Calculated properties

Calculations on an In atom (bonded to 5 O; 3.73 Å from the defect) at interstitial H (charge -1; as a hydroxyl; nearest metals In at 2.6 Å, In at 2.7 Å, Ga at 2.9 Å, Ga at 3.0 Å and Ga at 3.2 Å) in amorphous oxide of In and Ga in the atomic ratio 1:2 with HSE06 on r2SCAN geometries (remark: such values missed their lab check, which had only other elements; a learned potential made the glass; metals trap two of the electrons, and in HSE06 such forms are almost never as stable as charge +1; includes a lasting rearrangement of the glass) yield a C_Q (e²qQ/h) of ¹¹⁵In of -171 MHz.